formula & case & method & remark & result \\
\hline
reaction of H3O⁺(aq) with the SiO2 model cluster SiF3-OSiH3 that hydrolyzes the Si–O bond & etchant 1 mol dm⁻³, 1 additional explicit solvent water, associative mechanism & DLPNO-CCSD(T)/CBS//B3LYP-D4 plus ωB97M-V/SMD solvation & this method missed its lab check; a structure keeps a stray imaginary mode; with so few waters the separated reactants lie too high, so the etchant seems too reactive & relative free energy at 25 °C of the adduct formed as the second intermediate, with the sum of the isolated reactants set to zero 81.3 kJ mol⁻¹ \\
Si(NHSiH3)(NH2)2-NH2 + H2O reaction in aqueous solution (Si–N cleavage, silicon nitride cluster model) & 3 additional explicit water molecules, pure water, associative mechanism & ωB97M-V/SMD//B3LYP-D4 & this method missed its lab check & relative free energy at 25 °C of the adduct formed as the second intermediate, with the sum of the isolated reactants set to zero -4.9 kJ mol⁻¹; free energy of the second transition state (Si–N bond breaking) relative to the isolated reactants at 25 °C -3.2 kJ mol⁻¹ \\